Calculated properties

formula & system & method & remark & adatom detachment energy (one atom, final state an isolated adatom) [eV] \\
\hline
Al_4/hydroxylated α-Al$_{2}$O$_{3}$(0001) with 15.3 μ-OH per nm² & lowest-energy isomer identified, without surface reaction & GGA-PBEsol & the same calculation in r2SCAN+rVV10 missed its lab check; may include a change of the surface itself; rests on an intact structure that is metastable against reacting with the surface; a cluster changed between flat and heaped in this method; the flat form isn't level & 1.34 \\
Bi ad-cluster of 5 atoms on Ru(0001) & lowest-energy isomer identified, without surface reaction & r²SCAN+rVV10 & this method missed its lab check; a larger cell may hold a lower, longer shape & -0.09 \\